{"formula": "CoPdBr4", "sg": "C2/c", "xc": "r2SCAN+U+rVV10", "distance between the nearest palladium and bromine atoms [Å]": 2.44, "distance between the nearest cobalt and bromine atoms [Å]": 2.51}
{"formula": "C15H30O4", "sg": "P1", "xc": "r2SCAN+rVV10", "electron DOS effective mass [m₀]": 1.3, "CB effective density of states at 300 K [cm^-3]": 3.7e+19, "energy difference between the first and second conduction bands [eV]": 0.87, "valence-band hole effective mass [m₀]": 7.9, "density-of-states mass md* for holes [m₀]": 9.2, "hole effective density of states (Nv) at 300 K [cm^-3]": 7e+20}
{"formula": "Pb2Sn3S8", "sg": "C2/m", "xc": "r2SCAN+rVV10", "hole effective mass along a direction 5° from [10−1] [m₀]": 0.42, "hole eff. mass (b direction) [m₀]": 0.83, "hole effective mass mh* at 26° from the (001) normal [m₀]": 1.4}
{"formula": "TbAuSn", "sg": "P63mc", "xc": "DFT-r2SCAN", "ε″ (interband, 0.5 eV)": 0.82, "ε″ (interband, 0.75 eV)": 7.1, "ε″ (interband, 1 eV)": 21, "ε″ (interband, 1.25 eV)": 15, "ε″ (interband, 1.5 eV)": 14, "ε″ (interband, 2 eV)": 31}